Computed values

LDA run on ordered Hf₀.₅Ti₀.₅MoS₂Te₂ in P3m1, #156 finished: N(E) within ~0.4 eV of E_F = 0.428 states/eV per atom
optB86b-vdW run on rock-salt HfN in Fm-3m finished: N(E) within ~0.4 eV of E_F = 0.302 states/eV per atom